First-principles data

Calculations on HfTi4Cu [P4/mmm, No. 123] with r2SCAN yield a Hf 5d electron count per atom (filled states) of 3.3, a band center ε_5d − E_F of occupied Hf states of -1.55 eV, a Ti 3d electron count per atom (filled states) of 2.9, a band center ε_3d − E_F of occupied Ti states of -1.33 eV, a Cu 3d electron count per atom (filled states) of 9.7 and a band center ε_3d − E_F of occupied Cu states of -3.60 eV.